Computed values

The (11-20) surface of RaCa2As2 (P-3m1) (4.9 Å film) was studied in HSE06, where its computed energy band gap equals 1.59 eV.

Within BLYP+D3, Cd2STe (#31) is found to have a computed energy band gap of 0.43 eV.

In4Al4Se3S5 (Pm) was studied in LAK, where its computed energy band gap equals 1.48 eV.

Within PBEsol, CdTl2GeS4 (001) (#121) (9.7 Å film) is found to have a computed energy band gap of 0.00 eV.

SrCa2Zn3 (P4/mmm) was studied in HSE06, where its computed energy band gap equals 0.00 eV.

Within PBEsol, the (10-10) surface of TaAgS2 (P63/mmc) (11.4 Å film) is found to have a computed energy band gap of 0.00 eV.

AuW (110) (#221) (9.0 Å film) was studied in PBEsol, where its computed energy band gap equals 0.00 eV.

SrBa3O8 (#71) was studied in HSE06, where its computed energy band gap equals 3.92 eV.